Computed values

When PdCrS2 in P63/mmc is calculated with r²SCAN, the mean spins with what they induce (Cr) is 1.92 μB.

When CoMnO3 in C2/m is calculated with r²SCAN, the mean spins with what they induce (Co) is 2.91 μB and the mean spins with what they induce (Mn) is 2.91 μB.